Simulation summary

| Crystal | Case | Functional | Remark | E_ads before reaction (negative = bound) [eV] | Energy change from the separated reactants to the product [eV] |
|---|---|---|---|---|---|
| Si(100)-(2×1), with one H on each dimer atom | etch step (*Si)2SiF2 + HCl(g) → (*Si)SiClF2 + *SiH (HCl breaking the Si-Si back bond; once the site has reacted with 1 HF), 1.18 nm² cell | rev-vdW-DF2//r2SCAN+rVV10 | not checked against measurements | -0.20 | -0.63 |